Computed values

formula  space group  method  result
Ti2Pt8Ge  Immm  r²SCAN  electrons per atom (filled shells, Ge 4p) 2.9; band centre from the Fermi level (filled shells, Ge 4p) -5.17 eV
Ba2ZnAl7  P-4m2  r²SCAN  mean Bader basin volume (Ba) 26.6 Å³; mean Bader basin volume (Zn) 22.8 Å³; mean Bader basin volume (Al) 22.5 Å³